| Formula | Space group | Case | Functional | Result |
|---|---|---|---|---|
| Fe3GaN | Cmcm | +1.5% biaxial strain in the (001) plane | LDA (VWN) | computed band gap 0.00 eV |
| Fe2Pt5Ni3 | C2/m | -1% uniaxial strain along [010] | EAM (force field) | volume 12.7 Å³ per atom |
| Ga2In5PSb6 | R3m | (0001) in-plane biaxial strain of -2% | HSE06 | computed band gap 0.00 eV |
| LiO2Br | Cmcm | at the lattice parameters of LiO2Cl | rev-vdW-DF2 | computed minimum vertical band gap 2.245 eV |